Crystal & Space group & Method & Result \\
\hline
Na3CeMn2Se6 & C2/m & r²SCAN & enthalpy of formation -1.32 eV per atom \\
BaTe₂ & I4/mcm & r2SCAN+rVV10 & effective mass of electrons 0.46 mₑ \\
SrAg2Zn4 & I4/mmm & r²SCAN & closest Zn–Zn contact distance 2.54 Å; closest Ag–Ag contact distance 2.72 Å; Sr–Zn nearest-neighbor distance 3.05 Å \\
ThPu2C2 & R-3m & r²SCAN & calculated Eg^SOC 0.00 eV \\